tetragonal HfGaAl₂ [P4/mmm, #123] was studied in revTPSS, where its volume per atom equals 16.5 Å3/atom.